When CuO (#129) is calculated with MACE-MPA-0 (machine-learned potential) (remark: doubtful: it includes the strain energy of another functional's geometry), the energy relative to the I4/mmm structure is 13.29 meV/atom.
We ran r²SCAN on Nb2O5 (#59) (remark: doubtful: it includes the strain energy of another functional's geometry) and found that its energy relative to the I4/mmm structure is -156.1 meV/atom.
We ran PBEsol on rutile VO2 (P42/mnm) (started as P21/c) (remark: doubtful: it includes the strain energy of another functional's geometry) and found that its energy relative to the I4/mmm structure is -9.60 meV/atom.
When Cu (#63) is calculated with PBE (remark: doubtful: it includes the strain energy of another functional's geometry), the energy relative to the I4/mmm structure is 104.8 meV/atom.
When H (#65) is calculated with LDA (remark: doubtful: it includes the strain energy of another functional's geometry), the energy relative to the I4/mmm structure is 10.06 meV/atom.
When α-cristobalite O2Si (#92) is calculated with PBE, the energy relative to the I4/mmm structure is -7.73 meV/atom.
When rock-salt ClLi is calculated with r²SCAN+D3(BJ), the energy relative to the I4/mmm structure is -82.78 meV/atom.
We ran PET-OMat-S (machine-learned potential) on AgIn2 (I4/mmm) (started as Fmmm) and found that its energy relative to the I4/mmm structure is 0.00 meV/atom.
When BrHg (#186) is calculated with rSCAN (remark: doubtful: it includes the strain energy of another functional's geometry), the energy relative to the I4/mmm structure is 390.4 meV/atom.
When O5Ta2 (#59) is calculated with SCAN (remark: doubtful: it includes the strain energy of another functional's geometry), the energy relative to the I4/mmm structure is -158.1 meV/atom.
When HgI (F-43m) is calculated with SevenNet-0 (machine-learned potential) (remark: doubtful: it includes the strain energy of another functional's geometry), the energy relative to the I4/mmm structure is 196.7 meV/atom.
We ran PBE on BaO2 (Pnma) (remark: doubtful: this method may have relaxed the cell to another structure than the given one) and found that its energy relative to the I4/mmm structure is 13.99 meV/atom.
We ran LAK on V2Se5 (Pmmn) (remark: doubtful: it includes the strain energy of another functional's geometry) and found that its energy relative to the I4/mmm structure is -127.4 meV/atom.
When AgCsO (#139) (started as I4/m) is calculated with PBE, the energy relative to the I4/mmm structure is 0.00 meV/atom.
When RbAgO (I4/mmm) (started as I-4m2) is calculated with PBE, the energy relative to the I4/mmm structure is 0.00 meV/atom.
When C2Ca-III (#12) is calculated with r²SCAN (remark: doubtful: it includes the strain energy of another functional's geometry), the energy relative to the I4/mmm structure is -4.06 meV/atom.